DFT results

InGaZnO4 with an amorphous structure, In atom (bonded to 5 O; 3.65 Å from the defect) at an O vacancy (charge 0; the missing O was bonded to 1 In, 1 Ga and 2 Zn; nearest metals In at 1.7 Å, Zn at 1.9 Å, Zn at 2.1 Å, Ga at 2.6 Å and In at 3.3 Å) by HSE06 on r2SCAN geometries (remark: such values missed their lab check, which had only other elements; a learned potential made the glass) → indium-115 quadrupolar coupling C_Q 182 MHz
isolated Pt adatom on clean β-Si3N4(0001), unreacted with the surface by r2SCAN+rVV10 (remark: this method missed its lab check; the surface is metastable, as it has a lower form) → E_b = E_slab + E_atom − E_slab+atom 5.59 eV
trigonal tellurium, ruthenium at an interstitial site (Ru_i), chemical potentials referenced to the elemental phases by r2SCAN+rVV10 with HSE06 band edges (remark: an unsure finite-size correction; a lower state may be missing; not checked against measurements) → ΔH_f (E_F = E_VBM + E_g/2) 1.34 eV, favored charge state for the Fermi level at the gap center 1 e
bare Ru(0001) as against amorphous SiO2 with 4.1 × 10¹⁴ OH/cm², initial uptake of tris(dimethylamino)silane after the inhibitor (dimethylamino)trimethylsilane (100 Pa; a layer with a one-molecule gap in each cell wherever it stays), partial pressure of the precursor: 10 Pa by transition-state theory on r2SCAN+rVV10 (no better than guessing on published processes) (remark: this method missed its lab check on sticking probabilities; first steps on ideal surfaces, not a film's selectivity; one patch of a glass that a learned potential made; the slab has a lower form; this approach missed its lab check on selectivity; uptake on Ru(0001) may be too high; uptake on SiO2 is rough) → log10 of the uptake rate ratio of Ru(0001) to SiO2 at 150 °C 11.1, log10 of the uptake rate ratio of Ru(0001) to SiO2 at 250 °C 10.4
silicon-rich amorphous SiN:H network in which H makes up 13% of the atoms (Si52N56H16 cell), reaction Si-Si + HF → Si-F + H-Si of one molecule with one Si-Si bond, one scissile bond of 2.6 Å chosen for a low-energy transition state, 2 N and 2 Si around the attacked Si, 1 N and 3 Si around the leaving Si at 109°, 112° and 126° to the scissile bond by PBE0-D3(BJ) on r2SCAN+rVV10 geometries (remark: the same calculation in r2SCAN+rVV10 missed its lab check on reaction energies; the glass is a bond-switching model) → ΔE_rxn (vs. free molecule + empty glass, negative = favourable) -1.59 eV
isolated Ag⁰–Os⁰ atom pair, positive sign corresponds to δ+ on Os, lowest electronic state obtained by scalar-relativistic r2SCAN → dipole moment at R = 0.4 Å -0.84 D, dipole moment at R = 0.45 Å 1.12 D, dipole moment at R = 0.5 Å -0.14 D, dipole moment at R = 0.6 Å 0.47 D, dipole moment at R = 0.7 Å 1.40 D, dipole moment at R = 0.8 Å 0.92 D
the reaction Ru(cod)(CO)2* → Ru(cod)(CO)* + CO* on Ru(0001), cod: 1,5-cyclooctadiene by optB88-vdW//rev-vdW-DF2 (remark: the same calculation in rev-vdW-DF2 missed its lab check) → intrinsic activation energy of the surface step, from the adsorbed reactant 0.34 eV
Si(100) (2×1) surface with two H per dimer, one on each dimer atom, reaction Si-H* + MgCp2 → Si-Mg(C5H5)* + CpH (ligand exchange on a hydrogen-ended surface), surface cell area 1.18 nm² by transition-state theory on ωB97M-V//r2SCAN+rVV10 (remark: not checked against measurements) → log10(k/s⁻¹) from the adsorbed state at 100 °C -8.9, log10(k/s⁻¹) from the adsorbed state at 200 °C -4.3, log10(k/s⁻¹) from the adsorbed state at 300 °C -1.3, log10(k/s⁻¹) from the adsorbed state at 400 °C 0.8
tungsten (space group No. 229), (310) facet, non-reconstructed, misoriented from the (110) plane by RPBE on rescaled PBEsol geometries (remark: not checked against measurements) → specific surface energy 3.58 J m⁻²; vs experiment: W (bcc, Im-3m): mean surface energy = 2.8 J/m²
amorphous In-Ga-Zn oxide (In:Ga:Zn = 1:2:1), Zn atom (bonded to 4 O; 3.77 Å from the defect) at interstitial H (charge +1; as a hydroxyl; nearest metals Ga at 2.5 Å, Ga at 2.5 Å, In at 2.6 Å, Ga at 2.9 Å and Ga at 3.3 Å) by HSE06 on r2SCAN geometries (remark: such values missed their lab check; a learned potential made the glass) → ⁶⁷Zn NMR quadrupolar coupling parameter C_Q -19.2 MHz
cluster of 4 ruthenium atoms on a bare (10-10)-oriented wurtzite ZnO substrate, lowest-lying isomer found, unreacted with the support by r2SCAN+rVV10 (remark: this method missed its lab check; its magnetic state differs between methods) → energy per atom relative to the bulk metal 2.70 eV, per-atom atomisation energy of the adsorbed cluster into gas-phase atoms, leaving the clean slab 3.97 eV
wurtzite Al0.75Sc0.25N with 2.08% Ca and 2.08% Hf on the cation sublattice, stress-free, Al34Sc12HfCaN48 SQS supercell, one configuration, monodomain by DFT-r2SCAN (remark: not checked against measurements) → piezoelectric coefficient e33 2.16 C/m², piezoelectric coefficient e31 -0.67 C/m², piezoelectric coefficient e15 -0.28 C/m², effective e31 of a clamped film -1.79 C/m²
bixbyite In2O3 (space group Ia-3), vacancy of In, on the In site with 6 O neighbours at a mean 2.19 Å, net spin 1 μB at charge 0 and 0 μB at charge -1 by DFT-HSE06 (remark: one charge is never the lowest (negative U); a lower electronic state was found; the host also self-traps holes; from an extrapolated curve; such barriers missed their lab check, and real ones can be far lower) → classical activation energy for hole capture at charge -1, from the CC diagram 0.12 eV
α-cristobalite SiO2(101) surface with a single-silanol density of 4.9 nm⁻², reaction O-H* + WF6 → O-WF5* + HF (first ligand exchange), surface cell area 1.63 nm² by RPBE//r2SCAN+rVV10 (remark: not checked against measurements) → ΔE_ads before reaction (negative if bound) 0.21 eV, reaction energy from separated reactants to separated products 0.13 eV, overall reaction energy at the best site found, separated reactants to separated products 0.11 eV, E_rxn with the gaseous product still adsorbed, relative to the separated reactants 0.64 eV, E_des of the gaseous product -0.50 eV
Pd2Al3 (space group P-3m1), Pd-Al divacancy by DFT-PBEsol (remark: the same calculation in r2SCAN missed its lab check on diffusion in compounds) → E_f,eff (300 °C, stoichiometric composition) 2.84 eV
In-Zn-O in the amorphous phase (In:Zn at. ratio 1:1), In atom (bonded to 5 O at 2.08 to 2.14 Å), pristine structure from quench run 1 by DFT-r2SCAN (remark: such values missed their lab check, which had only other elements; a learned potential made the glass) → indium-115 quadrupolar coupling C_Q 153 MHz, electric field gradient asymmetry parameter 0.83
aqueous cleavage of the B-O bond of [B(OH)3-OSiH3]⁻ (a cluster model of borosilicate glass) by water (helped by H3PO4), 3 additional explicit water molecules, 1 M etchant, dissociative pathway by ωB97M-V/SMD//B3LYP-D4 (remark: this method missed its lab check) → gas-phase electronic energy component of the Gibbs free energy of activation at 25 °C 52.8 kJ mol⁻¹, continuum solvation component of the Gibbs free energy barrier at 25 °C -20.5 kJ mol⁻¹, zero-point vibrational energy (ZPVE) contribution to the Gibbs energy of activation at 25 °C 3.1 kJ mol⁻¹, ΔH_therm contribution to ΔG‡(25 °C) -4.2 kJ mol⁻¹, −TΔ‡S (25 °C) 10.2 kJ mol⁻¹
monoclinic (P21/c) Hf0.5Zr0.5O2 with Ge on 6.25% of the cation sites, clamped to the polar phase's (111) plane at +1% biaxial strain, in its own lowest orientation, one quasi-random Hf15Zr15Ge2O64 cell by r2SCAN+rVV10 (remark: not checked against measurements; the monoclinic phase is strongly distorted) → calculated band gap (counting any defect levels) 4.55 eV
gaseous RuOBr4⁺, doublet, rearranged, cation of: tetrabromooxoruthenium by ωB97X-D3(BJ) → Hirshfeld charge of the ruthenium atom 0.61 e, Hirshfeld charge of the oxygen atom -0.13 e, Hirshfeld q_min(Br) -0.01 e, most positive Br net atomic charge by Hirshfeld partitioning 0.29 e, net Hirshfeld spin population at the Ru site 0.57, net Hirshfeld spin population at the O site 0.17
self-localized holes in the peroxide configuration (q = +2) in an amorphous In-Zn-O network with 5 In to every 1 Zn, on atoms within a few Å of an O site at the top of the valence band, originally bonded to Zn at 1.97 Å, Zn at 1.98 Å, In at 2.18 Å, Zn at 2.19 Å, In at 2.61 Å, Fermi level at the conduction band minimum, against the perfect film by DFT-r2SCAN (remark: a learned potential made the glass; not checked against measurements, and a related check on crystals missed; one site in one model; the holes would rather be in the valence band) → charged-state formation energy (q = +2) 1.69 eV
gas-phase dissociative electron attachment e⁻ + GaMe2(nPr) → GaMe2 + nPr⁻ by ωB97M-V//ωB97X-D3(BJ) (remark: not checked against measurements) → thermochemical reaction threshold ΔE(0 K) 3.12 eV
Cu3Au-type NbIr3, r2SCAN lattice parameters and atomic positions by DFT-r2SCAN → ballistic conductance per unit area across the (001) plane 0.610 ×10¹⁵ S/m², ballistic conductance per unit area across the (110) plane 0.578 ×10¹⁵ S/m², ballistic conductance per unit area across the (111) plane 0.591 ×10¹⁵ S/m²
NH2-covered Si-terminated C49-TiSi2(021) surface (cell axes a < c < b), 1.36 nm² surface supercell by optB88-vdW//rev-vdW-DF2 (remark: not checked against measurements; the surface itself rearranges) → average formation energy per adsorbate at a coverage of 11.1 nm⁻², relative to gas-phase NH3 and H2 -0.70 eV, average formation energy per adsorbate at a coverage of 11.8 nm⁻², relative to gas-phase NH3 and H2 -0.63 eV, average formation energy per adsorbate at a coverage of 12.5 nm⁻², relative to gas-phase NH3 and H2 -0.56 eV, average formation energy per adsorbate at a coverage of 14.7 nm⁻², relative to gas-phase NH3 and H2 -0.38 eV
free-standing single layer of 1T-HfS2 with one adsorbed nickel atom by r2SCAN+rVV10 (remark: not checked against measurements) → E_f(q = 0), μ_Ni = μ(fcc Ni) 0.62 eV